First-principles data

Within r2SCAN meta-GGA, SrNbSbO6 (space group Cm) (on the lattice of BaNbSbO6) (remark: without LO-TO splitting) is found to have a maximum zone-center phonon frequency (no LO-TO splitting) of 821 1/cm.

Within DFT (PBEsol), monoclinic CdSn5S6 (space group C2/m) is found to have a min. optical phonon freq. at Γ (imag. as negative) of 35.51 1/cm.

trigonal TiZrHfS6 (space group P312) was studied in r²SCAN+D3(BJ), where its V/N equals 21.4 A^3/atom.

tetragonal platinum monosulfide was studied in PET-OMAD-S (machine-learned potential), where its C44 equals 26.38 GPa, its Poisson's ratio from the Hill-averaged bulk and shear moduli equals 0.399, its longitudinal wave velocity of the polycrystalline aggregate equals 4.110 km s⁻¹, its polycrystalline transverse sound velocity equals 1.683 km s⁻¹ and its Debye temperature (elastic) equals 215.3 K.